At the r²SCAN ΔSCF on r²SCAN+rVV10 geometries level, a Mo atom (bonded to 6 C) of intact adsorbed Mo(CO)6 on adsorbate-free Cu (100) facet (surface coverage 0.99 nm⁻²) (remark: its lab check passed, but had no case like this; its calibration, in a metal, may not carry over; at best metastable, as a reacted form is lower; less sure for a transition metal in a compound) shows a Mo 3d5/2 core-level binding energy relative to E_F (calibrated against one experimental peak) of 228.46 eV.
At the r²SCAN ΔSCF level, a Mo atom (bonded to 1 H at 1.85 Å and 10 Mo at 2.60 to 3.18 Å; bonded to the added H; in the electrode's outer plane) at H on O's site (1.8 Å into the monoclinic HfO2(010) from the electrode's outer plane) in a stack of monoclinic HfO2(010) between Mo(110) electrodes with 5.6 more O per nm² (remark: atoms' shifts narrowly missed their lab check; one small model of the interface) shows a Fermi-level-referenced Mo 3d5/2 binding energy (calibrated with one measured line) of 227.78 eV and a ΔBE of Mo 3d (reference: mean line inside the electrode, defect absent) of -0.35 eV.
At the RPBE ΔSCF on r²SCAN+rVV10 geometries level, a surface Mo atom (bonded to 10 Mo, and to Nb and Cl of the adsorbate; 0.1 Å above the adsorbate-free surface's top heavy atom; one of 4 alike) beside reacted NbCl5 (split into Cl2Nb (on Mo) and 3 × Cl (on Mo)) on adsorbate-free Mo (110) facet (surface coverage 0.89 nm⁻²) (remark: its lab check passed, but had no case like this; other products may be lower) shows a Mo 3d5/2 core-level binding energy relative to E_F (calibrated against one experimental peak) of 227.74 eV and a molybdenum 3d5/2 core-electron binding energy shift (ΔCEBE) from the same level in the substrate of -0.16 eV.
At the PBEsol ΔSCF on r²SCAN geometries level, a Mo atom (bonded to 1 F at 2.14 Å, 1 O at 2.22 Å and 8 Mo at 2.65 to 3.17 Å; bonded to the added F; in the electrode's outer plane) at interstitial F (1.7 Å into the amorphous SiO2 from the electrode's outer plane) in a stack of Mo(110)/a-SiO2/Mo(110) MIM structure with 1.8 added oxygen atoms per nm² (remark: atoms' shifts narrowly missed their lab check; one small model of the interface; the stack has a lower, rebuilt form) shows a Fermi-level-referenced Mo 3d5/2 binding energy (calibrated with one measured line) of 228.31 eV, a ΔBE of Mo 3d (reference: mean line inside the electrode, defect absent) of 0.18 eV, a molybdenum 3d chemical shift excluding final-state screening, referred to the average photoemission line inside the electrode when the defect is not present of 0.38 eV and a final-state contribution to the Mo 3d core-level shift relative to the mean line inside the electrode without the defect of -0.20 eV.